DFT results

r²SCAN gives B2 MgSc in #221 a calculated band gap Eg of 0.00 eV.

r²SCAN gives FeAl12 in Im-3 a bulk modulus of 89 GPa.

HSE gives AgLi3Se2 in #72 a calculated band gap Eg of 3.15 eV.

PBEsol+DMFT at 600 K with a fixed double counting, paramagnetic gives FeCo4In5 in P4/mmm a paramagnetic DMFT band gap of 0.0 eV, a maximum DMFT instantaneous local moment √⟨m_z²⟩ of 2.41 μB and a long-time local moment from DMFT of 2.05 μB.

r²SCAN gives LaMg2Ni in #63 a bulk modulus of 53 GPa.

the RPA on formation and cohesion (on r2SCAN's orbitals) gives AsCoNb in #62 a cohesive energy in the random-phase approximation of 5.21 eV atom⁻¹.

GW (G0W0 from HSE06) gives zinc-blende indium monophosphide in #216 a calculated band gap Eg of 1.59 eV. In the lab, InP (F-43m) shows a band gap of 1.41 eV.

r²SCAN predicts that the (21-34) surface of Gd3InO6 in R-3 has a VBM depth below vacuum of 4.67 eV.

r²SCAN gives BaGaN7O2Si5 in #1 a calculated band gap Eg of 4.27 eV.

r2SCAN+U gives Fe4O9Ti2 in #9 a net magnetization of 0.00 μB/atom.

r²SCAN predicts that LiPtAl2 in Fm-3m has a calculated density of 7.70 g/cm^3, an energy relative to competing phases of -12 meV per atom, a cohesion energy of 4.50 eV atom⁻¹ and an electronic DOS g(EF) of 0.23 per eV per atom.

LAK predicts that Sr2CaP2 in Pnma has a calculated band gap Eg of 1.22 eV.